* tetragonal TiSrO₃, Ni_Ti defect, net spin 0 μB at charge 0 and 1 μB at charge -1: HSE06 + one-dimensional multiphonon theory (remark: one charge is never the lowest (negative U); the carrier changes its orbital on the way; depends on the cell's size; may include a distortion of the host itself; from an extrapolated curve; other routes probably dominate; such values missed their lab check badly, and real capture can be far faster) electron capture cross section by direct multiphonon emission at 300 K for the defect in charge state 0 9.8e-21 cm², electron capture cross section by direct multiphonon emission at 150 K for the defect in charge state 0 3.7e-21 cm², electron capture cross section by direct multiphonon emission at 450 K for the defect in charge state 0 2.9e-20 cm², nonradiative electron capture coefficient at 300 K, direct multiphonon emission, for a center initially in charge state 0 1.1e-13 cm³/s, Ea of the electron capture cross section around 300 K, defect initially in charge state 0 0.06 eV
* 4H-SiC [P63mc], Ge on Si's site next to a vacancy of C, on the hexagonal site of Si and the quasi-cubic site of C, net spin 0 μB at charge +2 and 1 μB at charge +1: HISS + one-dimensional multiphonon theory with HSE06 coupling (remark: the carrier changes its orbital on the way; from an extrapolated curve; other routes probably dominate; such values missed their lab check badly, and real capture can be far faster) electron capture cross section by direct multiphonon emission at 300 K for the defect in charge state +2 1.3e-20 cm²
* hexagonal La2O3 [P-3m1], Sn on La's site, net spin 1 μB at charge 0 and 0 μB at charge -1: HISS + one-dimensional multiphonon theory with HSE06 coupling (remark: one charge is never the lowest (negative U); the host also self-traps holes; other routes probably dominate; such values missed their lab check badly, and real capture can be far faster) hole capture cross section by direct multiphonon emission at 300 K for the defect in charge state -1 1.1e-21 cm²
* corundum (Al₂O₃), Hᵢ-Hf_Al complex, net spin 0 μB at charge +2 and 1 μB at charge +1, in a metastable form at charge +1: HISS + one-dimensional multiphonon theory with HSE06 coupling (remark: one charge is never the lowest (negative U); the pair isn't bound at some charges; such values missed their lab check badly, and real capture can be far faster) electron capture cross section by direct multiphonon emission at 300 K for the defect in charge state +2 2.7e-15 cm²
* zincblende InP [F-43m, cubic], As_In defect, net spin 0 μB at charge +2 and 1 μB at charge +1: DD-r2SCAN + one-dimensional multiphonon theory with HSE06 coupling (remark: other routes probably dominate; such values missed their lab check badly, and real capture can be far faster) hole capture cross section by direct multiphonon emission at 300 K for the defect in charge state +1 1.6e-19 cm²
* baddeleyite-type HfO₂, Hᵢ-Ta_Hf complex, net spin 1 μB at charge +1 and 0 μB at charge 0, in a metastable form at charge +1: HSE06 + one-dimensional multiphonon theory (remark: one charge is never the lowest (negative U); a lower electronic state was found; one vibration describes it poorly; other routes probably dominate; such values missed their lab check badly, and real capture can be far faster) electron capture cross section by direct multiphonon emission at 300 K for the defect in charge state +1 3.6e-15 cm², electron capture cross section by direct multiphonon emission at 150 K for the defect in charge state +1 1.4e-17 cm², electron capture cross section by direct multiphonon emission at 450 K for the defect in charge state +1 1.9e-14 cm², nonradiative electron capture coefficient at 300 K, direct multiphonon emission, for a center initially in charge state +1 3.4e-08 cm³/s, Ea of the electron capture cross section around 300 K, defect initially in charge state +1 0.14 eV
* wurtzite ZnO [P63mc], N on O's site next to a vacancy of Zn, net spin 1 μB at charge 0 and 2 μB at charge -1, in a metastable form at charge 0: r2SCAN + one-dimensional multiphonon theory with HSE06 coupling (remark: one charge is never the lowest (negative U); may be a broken-symmetry spin state; such values missed their lab check badly, and real capture can be far faster) electron capture cross section by direct multiphonon emission at 300 K for the defect in charge state 0 1.5e-21 cm²
* rutile TiO2 [P42/mnm], Pd on Ti's site, net spin 0 μB at charge 0 and 1 μB at charge -1: HISS + one-dimensional multiphonon theory with HSE06 coupling (remark: depends on the cell's size; such values missed their lab check badly, and real capture can be far faster) electron capture cross section by direct multiphonon emission at 300 K for the defect in charge state 0 8e-18 cm²
* alpha-quartz SiO₂ [P3₂21, trigonal], V_O-Ge_Si complex, net spin 0 μB at charge 0 and 1 μB at charge -1: DD-r2SCAN + one-dimensional multiphonon theory with HSE06 coupling (remark: the same atoms are lower as another defect; from an extrapolated curve; such values missed their lab check badly, and real capture can be far faster) electron capture cross section by direct multiphonon emission at 300 K for the defect in charge state 0 2.4e-15 cm²
* C [Fd-3m, cubic], V_C-O_C complex, net spin 3 μB at charge -1 and 2 μB at charge -2: r2SCAN + one-dimensional multiphonon theory with HSE06 coupling (remark: the spin is unsure; the carrier changes its orbital on the way; from an extrapolated curve; such values missed their lab check badly, and real capture can be far faster) electron capture cross section by direct multiphonon emission at 300 K for the defect in charge state -1 3.5e-19 cm²
* diamond cubic Si [Fd-3m], Ge on Si's site next to Se on Si's site, net spin 0 μB at charge +2 and 1 μB at charge +1: r2SCAN + one-dimensional multiphonon theory with HSE06 coupling (remark: other routes probably dominate; such values missed their lab check badly, and real capture can be far faster) hole capture cross section by direct multiphonon emission at 300 K for the defect in charge state +1 2.4e-21 cm²
* wurtzite GaN [P6₃mc, hexagonal], Hᵢ-Fe_Ga complex, net spin 5 μB at charge +1 and 4 μB at charge 0, in a metastable form at charge 0: HISS + one-dimensional multiphonon theory with HSE06 coupling (remark: a lower electronic state was found; from an extrapolated curve; other routes probably dominate; such values missed their lab check badly, and real capture can be far faster) electron capture cross section by direct multiphonon emission at 300 K for the defect in charge state +1 5.6e-20 cm²